First-principles data

| formula | symmetry | theory | result |
|---|---|---|---|
| TaNb14W | Cmmm | r2SCAN | unscreened free-electron (Drude) plasma energy 7.34 eV; lowest unscreened intraband plasma energy over electric-field directions 6.85 eV; lowest-energy plasmon 11.01 eV; LSPR quality factor −ε′/ε″ (λ = 633 nm) 0.09; solar absorptance α_s (opaque) 31 %; VLT (10 nm film) 22 % |
| Ba₂Cu₄InGe₃ | P4̄m2, no. 115 | r2SCAN | unscreened free-electron (Drude) plasma energy 4.60 eV; lowest unscreened intraband plasma energy over electric-field directions 3.69 eV; lowest-energy plasmon 12.07 eV; LSPR quality factor −ε′/ε″ (λ = 633 nm) 0.48; solar absorptance α_s (opaque) 41 %; VLT (10 nm film) 44 % |
| Ba2PtAu3Ge4 | P-4m2 | r2SCAN | unscreened free-electron (Drude) plasma energy 4.69 eV; lowest unscreened intraband plasma energy over electric-field directions 2.75 eV; lowest-energy plasmon 12.11 eV; LSPR quality factor −ε′/ε″ (λ = 633 nm) 0.10; solar absorptance α_s (opaque) 40 %; VLT (10 nm film) 29 % |
| Li₂Pd₃P | R3̄m, no. 166 | r2SCAN | unscreened free-electron (Drude) plasma energy 4.57 eV; lowest unscreened intraband plasma energy over electric-field directions 4.36 eV; lowest-energy plasmon 17.47 eV; solar absorptance α_s (opaque) 45 %; VLT (10 nm film) 32 %; spectral width of the hyperbolic regime 0.00 eV |
| ZrFe4Ga | F-43m | r2SCAN | unscreened free-electron (Drude) plasma energy 3.25 eV; lowest-energy plasmon 16.20 eV; solar absorptance α_s (opaque) 40 %; VLT (10 nm film) 21 %; mean ε2 over 800–2500 nm (interband only, no Drude term) 52 |
| Mg₂Ag₃Ga₂ | Immm, no. 71 | r2SCAN | unscreened free-electron (Drude) plasma energy 6.79 eV; lowest unscreened intraband plasma energy over electric-field directions 6.53 eV; lowest-energy plasmon 10.33 eV; LSPR quality factor −ε′/ε″ (λ = 633 nm) 1.0; solar absorptance α_s (opaque) 22 %; VLT (10 nm film) 22 % |
| Mg14ZnSb | P-6m2 | r2SCAN | unscreened free-electron (Drude) plasma energy 4.63 eV; lowest unscreened intraband plasma energy over electric-field directions 4.28 eV; lowest-energy plasmon 11.52 eV; LSPR quality factor −ε′/ε″ (λ = 633 nm) 1.7; solar absorptance α_s (opaque) 16 %; VLT (10 nm film) 18 % |
| Zr₄Rh₃Ge | Pm, no. 6 | r2SCAN | unscreened free-electron (Drude) plasma energy 2.04 eV; lowest unscreened intraband plasma energy over electric-field directions 1.83 eV; lowest-energy plasmon 15.25 eV; solar absorptance α_s (opaque) 42 %; VLT (10 nm film) 20 %; spectral width of the hyperbolic regime 0.00 eV |
| La₂Rh₃AgAs₄ | P4̄m2, no. 115 | r2SCAN | unscreened free-electron (Drude) plasma energy 3.61 eV; lowest unscreened intraband plasma energy over electric-field directions 2.49 eV; lowest-energy plasmon 16.12 eV; solar absorptance α_s (opaque) 48 %; VLT (10 nm film) 38 %; spectral width of the hyperbolic regime 0.00 eV |
| Ca₃Au₄Sb₂ | C2/m, no. 12 | r2SCAN | unscreened free-electron (Drude) plasma energy 3.46 eV; lowest unscreened intraband plasma energy over electric-field directions 0.85 eV; lowest-energy plasmon 11.42 eV; solar absorptance α_s (opaque) 49 %; VLT (10 nm film) 20 %; spectral width of the hyperbolic regime 0.59 eV |
| Zr₂Rh₃Au | P3̄m1, no. 164 | r2SCAN | unscreened free-electron (Drude) plasma energy 3.11 eV; lowest unscreened intraband plasma energy over electric-field directions 2.92 eV; lowest-energy plasmon 12.63 eV; solar absorptance α_s (opaque) 45 %; VLT (10 nm film) 18 %; spectral width of the hyperbolic regime 0.00 eV |
| Ca₄YPd₅ | P4/mmm, no. 123 | r2SCAN | unscreened free-electron (Drude) plasma energy 4.66 eV; lowest unscreened intraband plasma energy over electric-field directions 4.54 eV; lowest-energy plasmon 9.79 eV; LSPR quality factor −ε′/ε″ (λ = 633 nm) 1.3; solar absorptance α_s (opaque) 33 %; VLT (10 nm film) 47 % |
| CaPd₂PtB | P4/mmm, no. 123 | r2SCAN | unscreened free-electron (Drude) plasma energy 4.52 eV; lowest unscreened intraband plasma energy over electric-field directions 4.33 eV; lowest-energy plasmon 13.03 eV; LSPR quality factor −ε′/ε″ (λ = 633 nm) 0.10; solar absorptance α_s (opaque) 45 %; VLT (10 nm film) 24 % |
| YIr₂P | I4₁/amd, no. 141 | r2SCAN | unscreened free-electron (Drude) plasma energy 2.96 eV; lowest unscreened intraband plasma energy over electric-field directions 2.20 eV; lowest-energy plasmon 19.46 eV; solar absorptance α_s (opaque) 48 %; VLT (10 nm film) 21 %; spectral width of the hyperbolic regime 0.00 eV |
| SrCu₃ | Pmmn, no. 59 | r2SCAN | unscreened free-electron (Drude) plasma energy 5.16 eV; lowest unscreened intraband plasma energy over electric-field directions 2.88 eV; lowest-energy plasmon 7.09 eV; LSPR quality factor −ε′/ε″ (λ = 633 nm) 0.96; solar absorptance α_s (opaque) 32 %; VLT (10 nm film) 44 % |
| CeNi₂Sn₂ | I4/mmm, no. 139 | r2SCAN | unscreened free-electron (Drude) plasma energy 3.72 eV; lowest unscreened intraband plasma energy over electric-field directions 3.60 eV; solar absorptance α_s (opaque) 48 %; VLT (10 nm film) 43 %; mean ε2 over 800–2500 nm (interband only, no Drude term) 25 |